Calculated properties

a-HfO2 (6.7 OH/nm²), reaction O-H* + HfCl4 → O-HfCl3* + HCl at a full inhibitor layer of butyl(dimethylamino)dimethylsilane (bound by SiMe2(nBu)(NMe2) + H* → SiC6H15* + C2H7N; 2.5 per nm²), 1.19 nm² supercell, gas pressure 10 Pa; transition-state theory on r²SCAN+rVV10 (remark: not checked against measurements; from a constrained structure, not a true saddle; one patch of a glass that a learned potential made; other bonds change too; the separated products may be too high; the top may be a constrained point on the way into the layer; with estimated vibrations); log10 of the net rate per site in s⁻¹ at 150 °C, for this reaction in the absence of competing ones: -13.0; log10 of the net rate per site in s⁻¹ at 250 °C, for this reaction in the absence of competing ones: -10.9; log10 of the net rate per site in s⁻¹ at 350 °C, for this reaction in the absence of competing ones: -9.4
O-precovered Ru(0001) (θ = 0.25 ML, hcp hollows, 2×2 structure), reaction Hf(MeCp)2Me(OMe) → Hf(MeCp)2(OMe)* + Me* (Hf(MeCp)2Me(OMe) = methoxo(methyl)bis(methylcyclopentadienyl)hafnium), 1.01 nm² supercell, gas pressure 10 Pa; transition-state theory on r²SCAN+rVV10 (remark: this method missed its lab check on sticking probabilities; a lower path may exist; crowded by its periodic images; the product can fall back, so it assumes a further step that takes 1 s); log10 of the net rate per site in s⁻¹ at 150 °C, for this reaction in the absence of competing ones: 4.1; log10 of the net rate per site in s⁻¹ at 250 °C, for this reaction in the absence of competing ones: 4.1; log10 of the net rate per site in s⁻¹ at 350 °C, for this reaction in the absence of competing ones: 4.0; log10 of the net rate per site in s⁻¹ at 450 °C, for this reaction in the absence of competing ones: 3.5
bare TiN(100), bis(ethylcyclopentadienyl)ruthenium adsorbed on a full inhibitor layer of phenylphosphonic acid (bound by PhPO3H2 → PC6H6O3* + ½ H2; 4.5 per nm²), 1.78 nm² cell; transition-state theory on r²SCAN+rVV10 (remark: not checked against measurements; its electronic state is in doubt; with estimated vibrations); Arrhenius activation energy Ea,des for desorption of the intact molecule, T = 250 °C: 0.63 eV; log10 of the prefactor of molecular desorption in s⁻¹ at 250 °C: 18.2; decadic logarithm of the molecular desorption rate constant in s⁻¹ at 150 °C: 10.8; decadic logarithm of the molecular desorption rate constant in s⁻¹ at 250 °C: 12.2
amorphous SiO2 with a surface F density of 4.1 nm⁻², reaction Mo(PhEt)2 → Mo(PhEt)* + PhEt (Mo(PhEt)2 = bis(ethylbenzene)molybdenum), 1.45 nm² supercell; r²SCAN+rVV10 (remark: one patch of a glass that a learned potential made; the slab has a lower form); transition-state Bader charge of the reacting F atom: -0.87 e; transition-state Bader charge of the reacting Mo atom: 1.12 e
bare W(110), reaction C2F3O* + H2O → C2HF3O + OH* at a full inhibitor layer of CF3COOH (bound by CF3COOH → C2OF3* + O* + ½ H2; 3.4 per nm²), 1.48 nm² cell; RPBE//r²SCAN+rVV10 (remark: r2SCAN+rVV10 missed its lab check on layers' densities and losses); activation barrier relative to the adsorbed state: 1.05 eV; TS energy relative to separated reactants: 0.88 eV; reaction energy from the separated reactants to the adsorbed products: 0.26 eV; net reaction energy with reactants and products at infinite separation: -0.20 eV; ΔE, separated reactants → separated products, annealed surface: -0.34 eV; desorption energy of the gaseous by-product: -0.46 eV
clean copper (111) surface, triethylaluminium adsorbed on a full inhibitor layer of aniline (bound by aniline → C6H6N* + ½ H2; 5.4 per nm²), less one molecule per cell,, 1.48 nm² supercell; optB88-vdW//r²SCAN+rVV10 (remark: not checked against measurements); adsorption energy of the intact molecule, negative when bound: -0.89 eV
clean cobalt (0001) surface, reaction CoCp(CO)2 → Co(C5H5)(CO)* + CO* (CoCp(CO)2 = dicarbonyl(cyclopentadienyl)cobalt) at a full inhibitor layer of acetylacetone (enol) (bound by Hacac → C5H7O2* + ½ H2; 2.7 per nm²), less one molecule per cell,, 1.47 nm² supercell, gas pressure 10 Pa; transition-state theory on r²SCAN+rVV10 (remark: not checked against measurements; a structure isn't fully relaxed; from a constrained structure, not a true saddle; the product can fall back, so it assumes a further step that takes 1 s; with estimated vibrations); log10 of the net rate per site in s⁻¹ at 150 °C, for this reaction in the absence of competing ones: -0.7; log10 of the net rate per site in s⁻¹ at 250 °C, for this reaction in the absence of competing ones: -0.5; log10 of the net rate per site in s⁻¹ at 350 °C, for this reaction in the absence of competing ones: -0.4
amorphous Si3N4 with 4.3×10¹⁴ cm⁻² NH2 and 4.3×10¹⁴ cm⁻² NH, tetrakis(dimethylamido)hafnium adsorbed on a full inhibitor layer of phenol (bound by phenol → C6H5O* + H*; 1.7 per nm²), 1.16 nm² supercell, gas pressure 10 Pa; transition-state theory on ωB97M-V//r²SCAN+rVV10 (remark: not checked against measurements; one patch of a glass that a learned potential made; the slab has a lower form; with estimated vibrations); log10 θeq of the intact molecule at 250 °C, neglecting reactions: -4.1